Formula & Space group & System & Functional & Remark & Segregation energy (on the site nearest the fault plane, negative if bound) [eV] \\
\hline
Ru & P63/mmc & Li on Ru's site at the I2 stacking fault on (0001) & DFT (r2SCAN) & not checked against measurements; the reference site may not be converged & -0.341 \\